Simulation summary

PET-OMAD-S (machine-learned potential) gives Ta3NbHf2C6 (space group P3m1) (remark: without LO-TO splitting) a highest-frequency Γ mode without LO–TO splitting of 696 cm⁻¹. SevenNet-l3i5 (machine-learned potential) predicts that BaFeSeO₆ (space group P312) (cell parameters taken from BaFeTeO₆) (remark: without LO-TO splitting) has a highest-frequency Γ mode without LO–TO splitting of 624 cm⁻¹. GGA-PBEsol predicts that In₃GaSbAs₃ (space group Amm2) (biaxial ε_∥ = +2.4%, (100) plane) (remark: without LO-TO splitting) has a highest-frequency Γ mode without LO–TO splitting of 214 cm⁻¹. r²SCAN predicts that In₃NbO₄ (space group Imm2) (remark: without LO-TO splitting) has a highest-frequency Γ mode without LO–TO splitting of 801 cm⁻¹. PET-MAD-S 1.6 (machine-learned potential) gives CdHgZn₆Se₈ (space group P3m1) (remark: without LO-TO splitting) a highest-frequency Γ mode without LO–TO splitting of 237 cm⁻¹. r2SCAN+D4 predicts that Na₂Bi₂O₂SSe (space group P4mm) (remark: without LO-TO splitting) has a highest-frequency Γ mode without LO–TO splitting of 453 cm⁻¹. GGA-PBEsol gives W₃Ru (space group Immm) (cell parameters taken from V₃Ru) (remark: without LO-TO splitting) a highest-frequency Γ mode without LO–TO splitting of 301 cm⁻¹. PET-OMAD-S (machine-learned potential) predicts that BSi₂As (space group I4̄2d) (under an applied pressure of 1.5 GPa) (remark: without LO-TO splitting) has a highest-frequency Γ mode without LO–TO splitting of 767 cm⁻¹. rVV10 gives ZrSn₂Se₄Te₂ (space group P3m1) (remark: without LO-TO splitting) a highest-frequency Γ mode without LO–TO splitting of 222 cm⁻¹. r²SCAN predicts that SnGeSe₄ (space group C2) (under uniaxial strain of -2% in the [100] direction) (remark: without LO-TO splitting) has a highest-frequency Γ mode without LO–TO splitting of 282 cm⁻¹. rev-vdW-DF2 gives Ag₂HgSnSe₄ (space group I4̄2m) (remark: without LO-TO splitting) a highest-frequency Γ mode without LO–TO splitting of 206 cm⁻¹. GGA-PBEsol predicts that MgHg₃SeTe₃ (space group R3m) (biaxial ε_∥ = -1.6%, (0001) plane) (remark: without LO-TO splitting) has a highest-frequency Γ mode without LO–TO splitting of 261 cm⁻¹. GGA-PBEsol predicts that Na₂HgSiSe₄ (space group I4̄2m) (remark: without LO-TO splitting) has a highest-frequency Γ mode without LO–TO splitting of 428 cm⁻¹. r²SCAN gives La₂GeMoO₈ (space group I4̄) (biaxial ε_∥ = +1.6%, (001) plane) (remark: without LO-TO splitting) a highest-frequency Γ mode without LO–TO splitting of 892 cm⁻¹. LDA gives SnGe5Si2 (space group Cmm2) (remark: without LO-TO splitting) a highest-frequency Γ mode without LO–TO splitting of 388 cm⁻¹. GGA-PBEsol predicts that Ba2Ag5YSe5S (space group Cm) (remark: without LO-TO splitting) has a highest-frequency Γ mode without LO–TO splitting of 242 cm⁻¹.